compound	system	theory	remark	change in adsorption energy from the clean surface (positive if weaker) [eV]
COOH/Ru(0001) (methylcyclopentadienyl precoverage 1.9 nm⁻²)	1.59 nm² cell	RPBE//rev-vdW-DF2	the same calculation in rev-vdW-DF2 missed its lab check on clean surfaces; the clean surface's cell may differ in width	0.05
MoF5(ads) on Si-precovered Mo(110) with an Si areal density of 10.7 × 10^14 cm⁻²	1.12 nm² cell	RPBE//rev-vdW-DF2	the same calculation in rev-vdW-DF2 missed its lab check on clean surfaces; a ligand has nearly left the adsorbed molecule; an adsorbed state may be short-lived; it may split as it lands	0.95
SiH adsorbed on O-precovered (5.9 nm⁻²) Si-terminated Mo3Si(110)	1.35 nm² cell	r²SCAN+rVV10//rev-vdW-DF2	the same calculation in rev-vdW-DF2 missed its lab check on clean surfaces; an adsorbed state may be short-lived	0.06
SiH4 adsorbed on Ru/Si-terminated CsCl-type RuSi(110) precovered with 3.1 PF3 per nm²	0.97 nm² cell	optB88-vdW//rev-vdW-DF2	the same calculation in rev-vdW-DF2 missed its lab check on clean surfaces; an adsorbed state may be short-lived; it may split as it lands	0.26
Si2H6* on acac-precovered CoSi(100) (mixed Co–Si termination, 2.6 acac ligands/nm²)	1.56 nm² cell, acac: acetylacetonate	rev-vdW-DF2	this method missed its lab check on clean surfaces; the surface itself rearranges; the layer rearranges into a higher form than its reference, and a lower one may exist; it may split as it lands; an adsorbed state may be short-lived; the clean surface's cell may differ in width	1.66
AlH(CH3)2(ads) on Al3Ti(110) with Al termination and a precoverage of 17.1 Al/nm²	1.4 nm² cell	RPBE//rev-vdW-DF2	the same calculation in rev-vdW-DF2 missed its lab check on clean surfaces; an adsorbed state may be short-lived	0.16
SiH3N(CH3)2 adsorbed on Si-terminated IrSi(011) (axes b < a < c) precovered with 5.1 F per nm²	1.57 nm² cell	optB88-vdW//rev-vdW-DF2	the same calculation in rev-vdW-DF2 missed its lab check on clean surfaces; it may split as it lands; a pose with a barely broken bond is lower; an adsorbed state may be short-lived	0.24
H2 adsorbed on Rh(111) precovered with 1.9 hfac per nm²	1.57 nm² cell, hfac: hexafluoroacetylacetonate	rev-vdW-DF2	this method missed its lab check on clean surfaces; it may split as it lands; the clean surface's cell may differ in width	0.03
CH3CH(CH2)CH3 adsorbed on Al-terminated θ-CuAl2(001) precovered with 2.7 (Cp) per nm²	1.83 nm² cell	r²SCAN+rVV10//rev-vdW-DF2	the same calculation in rev-vdW-DF2 missed its lab check on clean surfaces; the layer rearranges into a higher form than its reference, and a lower one may exist; the clean surface's cell may differ in width	0.92
Ni(dmap)2 adsorbed on Ni/Si-terminated NiSi(111) precovered with 10.4 O per nm²	1.54 nm² cell, dmap: 1-dimethylamino-2-propoxide	RPBE//rev-vdW-DF2	the same calculation in rev-vdW-DF2 missed its lab check on clean surfaces; the surface itself rearranges; the layer rearranges into a lower form than its reference; an adsorbed state may be short-lived; the layer has a lower arrangement that the search missed; may include a further rebuilding of the surface; the clean surface was searched harder than the layer; it binds differently on the clean surface	1.40
Ni(cyclo[C(CHCH3)CHCHCHCH]) adsorbed on Ni-terminated δ-Ni2Si(100) (axes b < a < c) precovered with 15.3 Si per nm²	1.05 nm² cell	RPBE//rev-vdW-DF2	the same calculation in rev-vdW-DF2 missed its lab check on clean surfaces; it binds differently on the clean surface	0.46
SiH3 on MnP-type RhSi(011) (axes b < a < c), Si termination, precovered with 12.6 Si per nm²	1.58 nm² cell	RPBE//rev-vdW-DF2	the same calculation in rev-vdW-DF2 missed its lab check on clean surfaces; an adsorbed state may be short-lived; the search may have missed a lower arrangement of the layer	0.26
CH3 on the Al/Ni-terminated (110) facet of NiAl after preadsorption of 3.7 Cp rings per nm²	1.64 nm² cell	optB88-vdW//rev-vdW-DF2	the same calculation in rev-vdW-DF2 missed its lab check on clean surfaces; the clean surface's cell may differ in width	-0.15
H2O2 adsorbed on Ir(111) precovered with 2.9 CH2CHCH2 per nm²	1.03 nm² cell	optB88-vdW//rev-vdW-DF2	the same calculation in rev-vdW-DF2 missed its lab check on clean surfaces; it binds differently on the clean surface	0.04
Co(EtCp)2 adsorbed on Si-terminated CoSi2(111) precovered with 6.1 Co per nm²	1.49 nm² cell	optB88-vdW//rev-vdW-DF2	the same calculation in rev-vdW-DF2 missed its lab check on clean surfaces; includes a transfer of charge that depends on the cell, and is probably overstated; it binds differently on the clean surface	-0.15
SiH2Cl2 adsorbed on Si-terminated TaSi2(10-12) precovered with 3.9 N(CH3)2 per nm²	1.53 nm² cell	optB88-vdW//rev-vdW-DF2	the same calculation in rev-vdW-DF2 missed its lab check on clean surfaces; an adsorbed state may be short-lived; it may split as it lands; it binds differently on the clean surface	0.25
H2 on Al/Sc-terminated Al3Sc(111) at an initial Al adatom coverage of 16.4 × 10¹⁴ cm⁻²	1.16 nm² cell	optB88-vdW//rev-vdW-DF2	the same calculation in rev-vdW-DF2 missed its lab check on clean surfaces; it binds differently on the clean surface	0.20
SiHCl3 adsorbed on Si-terminated C54-TiSi2(111) precovered with 8.8 CH3 per nm²	1.36 nm² cell	r²SCAN+rVV10//rev-vdW-DF2	the same calculation in rev-vdW-DF2 missed its lab check on clean surfaces; the surface itself rearranges; a pose with a barely broken bond is lower; an adsorbed state may be short-lived; may include a further rebuilding of the surface	-0.02
AlI3 adsorbate on the CoAl(110) slab with mixed Al–Co termination and a pre-existing adlayer of 3.3 PF3 units per nm²	0.91 nm² cell	rev-vdW-DF2	this method missed its lab check on clean surfaces; an adsorbed state may be short-lived; an adsorbate has partly split; it may split as it lands; a ligand has nearly left the adsorbed molecule	1.33
Al(CH3)3(ads) on Al3Ta(110) with Al termination and a precoverage of 17.2 Al/nm²	1.4 nm² cell	r²SCAN+rVV10//rev-vdW-DF2	the same calculation in rev-vdW-DF2 missed its lab check on clean surfaces; an adsorbed state may be short-lived; it binds differently on the clean surface	0.67